Crystal	Symmetry	System	Functional	Remark	q$_{min}$ (lowest stable charge state) [e]
monoclinic zirconium(IV) oxide	P2$_{1}$/c, No. 14	Mn at an interstitial site ($\mathrm{Mn_{i}}$)	DD-RSH-CAM	a lower state may be missing; a charge may not be stable; this method missed its lab check	-3
4H-SiC	P63mc	Re on Si's site, on the 2b site with 4 C neighbours at a mean 1.89 Å	r2SCAN with HSE06 band edges	-	-1
2H-MoS2	P63/mmc	Br on S's site	DD-RSH-CAM	a charge may not be stable; this method missed its lab check	-1
hafnium zirconate	Cmmm, No. 65	Er incorporated on the Hf sublattice (ErHf)	DD-RSH-CAM	a lower state may be missing; a further charge may be stable; this method missed its lab check	-1